First-principles data

We ran r2SCAN ΔSCF on r2SCAN+rVV10 geometries on a surface Zn atom (bonded to 4 O, and to O of the adsorbate; 2.5 Å below the adsorbate-free surface's top heavy atom) beside reacted CO (turned into CHO2 (with OH from the slab, on In and Zn)) on amorphous InGaZnO4 with 6.9 OH per nm² (coverage 0.86 per nm²) (remark: its lab check passed, but had no case like this; one small patch, and a learned potential made the glass; the surface is metastable, as it has a lower form; its calibration, in a metal, may not carry over; other products may be lower) and found that its E_B(Zn 2p3/2) (adsorbate-free surface E_vac = 0, calibrated to one experimental line) is 1025.93 eV.
We ran PBEsol ΔSCF on r2SCAN+rVV10 geometries on a surface Zn atom (bonded to 3 O, and to N of the adsorbate; 1.1 Å below the adsorbate-free surface's top heavy atom) beside the adsorbed product of the step O-H* + Hf(NMe2)4 → O-Hf(NMe2)3* + HNMe2 on hydroxylated wurtzite ZnO(0001), with 5.6 bridging OH per nm² (coverage 0.92 per nm²) (remark: its lab check passed, but had no case like this; the slab has an unscreened polarization field; the slab's own field lowers the top's lines by roughly 0.2 eV against the substrate's; its calibration, in a metal, may not carry over; the product may have lower forms) and found that its E_B(Zn 2p3/2) (adsorbate-free surface E_vac = 0, calibrated to one experimental line) is 1024.20 eV.